First-principles data

scalar-relativistic LDA gives an isolated system of one neutral copper atom and one neutral technetium atom (lowest-energy electronic solution found, classical scattering integral over the repulsive part of the pair potential, energy as ECM) (remark: not checked against measurements) a cross section for momentum transfer at an energy of 100 eV of 3.84 Å², a cross section for momentum transfer at an energy of 300 eV of 2.45 Å², a cross section for momentum transfer at an energy of 1000 eV of 1.39 Å² and a cross section for momentum transfer at an energy of 3000 eV of 0.755 Å².
PBEsol (partly with r2SCAN force constants) + T-matrix and Boltzmann transport predicts that boron at an interstitial site (Bᵢ) in zinc blende GaAs (charge state +1, free-carrier scattering neglected) (remark: the same calculation in r2SCAN missed its lab check on dopants that give free carriers; the defect's scattering is probably a little low; from a small supercell, whose images affect the defect strongly) has a phonon thermal conductivity at 300 K and a defect density of 1 × 10¹⁷ cm⁻³ of 35.9 W/m·K, a κL at 300 K with 1 × 10¹⁸ defects/cm³ of 35.2 W/m·K, a 300 K lattice thermal conductivity at a defect density of 1E19 cm-3 of 30.6 W/m·K, a 300 K lattice thermal conductivity at a defect density of 1E20 cm-3 of 18.8 W/m·K and a 300 K lattice thermal conductivity at a defect density of 1E21 cm-3 of 8.53 W/m·K.
r2SCAN+rVV10 gives ZrO₂ with the antipolar Pbca structure (on a (111) polar-phase template at -3% epitaxial strain, each phase in its own minimum-energy orientation) a volume/cation of 32.56 Å3 and a mean in-plane stress (tensile positive) of -12.6 GPa.
r2SCAN+rVV10 gives TiN(111), with a full layer of O in the places of the next N, after adsorbing 9.7 F per nm² (0.93 nm² slab cell) (remark: a rebuilt layer, which a real surface needn't reach; from a provisional projection) a bond-averaged ICOHP before surface treatment for the retained back bonds to oxygen of a raised surface titanium atom binding 3 added F of -4.21 eV and an average ICOHP of the intact Ti–O back bonds after modification for a lifted surface Ti atom bonded to 3 added F of -4.17 eV.
ωB97M-V without VV10//ωB97X-D3(BJ) gives gaseous MoO2Cl(OMe) (name: chloro(methoxo)dioxomolybdenum) (remark: not checked against measurements) an orientationally averaged static electronic polarizability of 11.2 Å3.
r2SCAN-D4//ωB97X-D3(BJ) gives the gas-phase dissociative ionization e⁻ + GeMe(OMe)2 → Ge(OMe)2 + CH3⁺ + 2 e⁻ (remark: not checked against measurements) an Eth (thermochemical, 0 K) of 11.11 eV.
r2SCAN ΔSCF gives a carbon–chlorine defect pair (C_O–Cl_O) in corundum (Al₂O₃) (charge +1, atom: C with 4 Al at 1.97 to 2.08 Å and 1 Cl at 1.99 Å, part of the defect) (remark: such values missed their lab check) an initial-state C 1s binding-energy shift with respect to the C_Al defect with charge +1 of -7.63 eV.
HSE06-D3(BJ)//r2SCAN+rVV10 predicts that the reaction Zn* + 2 Cl* + 2 THF(g) → Zn vacancy + ZnCl2(THF)2(g) at a top Zn atom (originally bonded to 4 Cl) on δ-ZnCl2(100) (1.82 nm² cell) (remark: not checked against measurements) has a ΔE_rxn per atom removed (overall reaction) of 1.11 eV.